Task: estimate the CCSD(T)//ωB97X-D3(BJ) result for electron-impact dissociative attachment of AlH2(OSiH3) gas forming AlH(OSiH3) and H⁻ (remark: not checked against measurements).
Answer: thermochemical onset at 0 K 2.88 eV

Task: estimate the CCSD(T)//ωB97X-D3(BJ) result for the gas-phase ion-pair formation e⁻ + IrClBr → IrBr⁺ + Cl⁻ + e⁻ (remark: not checked against measurements).
Answer: thermochemical onset at 0 K 9.20 eV

Q: What does ωB97M-V//ωB97X-D3(BJ) give for the gas-phase dissociative ionization e⁻ + AuCl(N2) → AuCl⁺ + N2 + 2 e⁻ (remark: not checked against measurements)?
A: The thermochemical onset at 0 K is 11.38 eV.

Task: estimate the ωB97M-V//ωB97X-D3(BJ) result for H-atom loss on electron ionization of gaseous GeH3(NiPr2) (products: GeH2(NiPr2)⁺ + H + 2 e⁻) (remark: not checked against measurements).
Answer: thermochemical onset at 0 K 9.49 eV

Q: What does PBE0-D3(BJ)//ωB97X-D3(BJ) give for F-atom loss on electron ionization of gaseous WFCl5 (products: WCl5⁺ + F + 2 e⁻) (remark: not checked against measurements)?
A: The thermochemical onset at 0 K is 12.26 eV.

Task: estimate the ωB97M-V//ωB97X-D3(BJ) result for the gas-phase ion-pair formation e⁻ + Si(nPr)Cl3 → SiCl3⁻ + nPr⁺ (rearranged) + e⁻ (remark: not checked against measurements).
Answer: thermochemical onset at 0 K 8.02 eV

Q: What does PBE0-D3(BJ)//ωB97X-D3(BJ) give for dissociative electron attachment to gas-phase ZnCl(OSiH3) forming SiH3O⁻ and ZnCl (remark: not checked against measurements)?
A: The thermochemical onset at 0 K is 1.12 eV.

Q: What does PBE0-D3(BJ)//ωB97X-D3(BJ) give for the gas-phase ion-pair formation e⁻ + CrO2I2 → CrO2I⁻ + I⁺ + e⁻ (remark: not checked against measurements; the double hybrid and the other functionals disagree; includes a large, rough spin-orbit shift)?
A: The thermochemical onset at 0 K is 8.50 eV.

Task: estimate the PBE0-D3(BJ)//ωB97X-D3(BJ) result for the gas-phase dissociative electron attachment e⁻ + B(vinyl)Cl2 → B(vinyl)Cl⁻ + Cl (remark: not checked against measurements; a ground state's spin is unsure).
Answer: thermochemical onset at 0 K 4.57 eV

Q: What does ωB97M-V//ωB97X-D3(BJ) give for the gas-phase dissociative electron attachment e⁻ + MoCl4(OtBu) → MoCl3(OtBu) + Cl⁻ (remark: not checked against measurements)?
A: The thermochemical onset at 0 K is -1.28 eV.

Q: What does ωB97M-V//ωB97X-D3(BJ) give for the gas-phase dissociative electron attachment e⁻ + RhMe(CO)3 → Rh(CO)3 + CH3⁻ (remark: not checked against measurements)?
A: The thermochemical onset at 0 K is 2.36 eV.

Task: estimate the r2SCAN-D4//ωB97X-D3(BJ) result for the gas-phase dissociative ionization e⁻ + InMe2(NH2) → InMe2⁺ + NH2 + 2 e⁻ (remark: not checked against measurements).
Answer: thermochemical onset at 0 K 8.94 eV

Q: What does ωB97M-V//ωB97X-D3(BJ) give for the gas-phase dissociative electron attachment e⁻ + TeMe(vinyl) → TeMe + C2H3⁻ (remark: not checked against measurements)?
A: The thermochemical onset at 0 K is 1.89 eV.

Task: estimate the ωB97M-V//ωB97X-D3(BJ) result for the gas-phase ion-pair formation e⁻ + ZrCpMe → ZrCp⁺ + CH3⁻ + e⁻ (remark: not checked against measurements).
Answer: thermochemical onset at 0 K 8.40 eV

Q: What does ωB97M-V//ωB97X-D3(BJ) give for dissociative electron attachment to gas-phase Zn(SH)2 forming SH⁻ and Zn(SH) (remark: not checked against measurements)?
A: The thermochemical onset at 0 K is 1.33 eV.

Q: What does PBE0-D3(BJ)//ωB97X-D3(BJ) give for the gas-phase ion-pair formation e⁻ + MoCpCl(CO) → MoCpCl⁻ + CO⁺ + e⁻ (remark: not checked against measurements)?
A: The thermochemical onset at 0 K is 14.80 eV.